| compound | theory | n_r2SCAN | r²SCAN-calculated refractive index anisotropy Δn |
|---|---|---|---|
| sulvanite Cu3VS4 | r2SCAN, on the structure from r2SCAN+rVV10, of the electrons alone, at long wavelengths | 2.645 | 0.000 |